Within r2SCAN+rVV10, Ti2SnO6 (titanium tin oxide) (P-31m, no. 162) is found to have a Fröhlich coupling constant for electrons of 1.86, a large electron polaron binding energy of 158.5 meV, a Fröhlich polaron mass for electrons of 1.261 mₑ, a Fröhlich hole–LO-phonon coupling constant α of 3.13, an E_b of the large hole polaron of 279.9 meV and a total (electronic + ionic) dielectric constant used for polaron modeling of 41.4.

Within DFT (r2SCAN), zinc orthotitanate (P4_322, no. 95) is found to have a Fröhlich coupling constant for electrons of 3.07, a large electron polaron binding energy of 236.9 meV, a Fröhlich polaron mass for electrons of 3.662 mₑ, a Fröhlich hole–LO-phonon coupling constant α of 3.52, an E_b of the large hole polaron of 272.8 meV and a Fröhlich polaron mass for holes of 6.529 mₑ.

CsIn5S8 (C2/m) was studied in r2SCAN+rVV10, where its Fröhlich coupling constant for electrons equals 1.21, its large electron polaron binding energy equals 30.6 meV, its Fröhlich polaron mass for electrons equals 0.253 mₑ, its Fröhlich hole–LO-phonon coupling constant α equals 2.87, its E_b of the large hole polaron equals 75.3 meV and its Fröhlich polaron mass for holes equals 2.104 mₑ.

InSbSe3 (P2_1/m, no. 11) was studied in r2SCAN+rVV10, where its Fröhlich coupling constant for electrons equals 0.65, its large electron polaron binding energy equals 13.3 meV, its Fröhlich polaron mass for electrons equals 0.214 mₑ, its total (electronic + ionic) dielectric constant used for polaron modeling equals 64.3 and its ⟨ħω_LO⟩ equals 20 meV.

BaBi2O6 (barium bismuth oxide) (P-31m, no. 162) was studied in r2SCAN+rVV10, where its Fröhlich coupling constant for electrons equals 2.03, its large electron polaron binding energy equals 94.2 meV, its Fröhlich polaron mass for electrons equals 0.680 mₑ, its total (electronic + ionic) dielectric constant used for polaron modeling equals 11.3 and its ⟨ħω_LO⟩ equals 46 meV.

Within r2SCAN+rVV10, Cs2TeOF4 (Cmcm, no. 63) is found to have a Fröhlich coupling constant for electrons of 10.58, a ⟨ħω_LO⟩ of 30 meV and a total (electronic + ionic) dielectric constant used for polaron modeling of 7.3.

scheelite-type strontium tungstate was studied in DFT (r2SCAN), where its Fröhlich coupling constant for electrons equals 5.87, its Fröhlich hole–LO-phonon coupling constant α equals 5.92, its high-frequency relative permittivity used in polaron modelling equals 3.34, its total (electronic + ionic) dielectric constant used for polaron modeling equals 8.7 and its ⟨ħω_LO⟩ equals 48 meV.